Task: estimate the r²SCAN result for Cd on the Au site in Sc₃PtAu₂In₃ in P31m (1 in 6).
Answer: energy of substitution 1.3 eV

Task: estimate the r²SCAN result for Bi on the Sn site in SnGe₅Se₅Te in P3m1 (1 in 4) (remark: doubtful).
Answer: energy of substitution 0.9 eV

Q: What does PBEsol+D3(BJ) give for Ga on the Ge site (6-fold site) in Al₆Ge₅ in R3̄c (1 in 30) (remark: doubtful: it includes the strain energy of another functional's geometry)?
A: The energy of substitution is 0.4 eV.

Task: estimate the WC result for La on the Sr site (12-fold site) in Sr₃Pt₄Ge₂ in C2/m (1 in 9) (remark: doubtful: it includes the strain energy of another functional's geometry).
Answer: energy of substitution -0.6 eV

Q: What does GGA-PBEsol give for Cd on the Ca site in Ca₂PdZn₄Si₃ in P4̄m2 (1 in 8)?
A: The energy of substitution is 2.4 eV.

Task: estimate the r²SCAN result for Ti on the In site in AgCd₂InS₄ in I4̄2m (1 in 5).
Answer: energy of substitution -1.2 eV

Task: estimate the r²SCAN result for Se on the P site in ordered ScP₀.₅As₀.₅ in R3̄m (1 in 13) (remark: doubtful).
Answer: energy of substitution -1.1 eV

Task: estimate the SevenNet-l3i5 (machine-learned potential) result for N on the O site in tetragonal PdO in P4₂/mmc (1 in 16).
Answer: energy of substitution 2.5 eV

Q: What does GGA-PBEsol give for Li on the Hg site (site 1 of 2) in Hg₂ZnTe₃ in P3m1 (1 in 8)?
A: The energy of substitution is -0.9 eV.

Task: estimate the optB88-vdW result for Sb on the Sn site (next to 2 Si and 2 Sn) in ordered Si₀.₅Sn₀.₅ in P1 (1 in 16) (remark: doubtful: it includes the strain energy of another functional's geometry).
Answer: energy of substitution 0.4 eV

Q: What does HSE give for Mn on the Cu site in Ta₂CuAl₅ in P4/mmm (1 in 4) (remark: doubtful: it includes the strain energy of another functional's geometry)?
A: The energy of substitution is -0.1 eV.

Q: What does PET-MAD-S 1.6 (machine-learned potential) give for Se on the N site (next to 1 In and 5 Sc) in Sc₂InN₃ in P4/mmm (1 in 24)?
A: The energy of substitution is 2.5 eV.

Task: estimate the GGA-PBEsol result for Fe on the vanadium site (8-fold site) in V₃Ag₂ in I4/mmm (1 in 15).
Answer: energy of substitution 0.3 eV

Task: estimate the r2SCAN+D3(BJ) result for Cd on the Ag site in AgAuGa₂Se₄ in I4̄ (1 in 5).
Answer: energy of substitution 0.1 eV

Task: estimate the GGA-PBEsol result for Cl on the O site (next to 2 Al, 1 Fe and 1 Mg) in MgFeAlO₄ in Imma (1 in 16) (remark: doubtful: the cell isn't fully relaxed).
Answer: energy of substitution 2.6 eV

Q: What does GAM give for As on the Sn site (next to 2 Si and 2 Sn) in Sn₂GeSi₁₁ in P1 (1 in 4) (remark: doubtful: it includes the strain energy of another functional's geometry)?
A: The energy of substitution is -0.3 eV.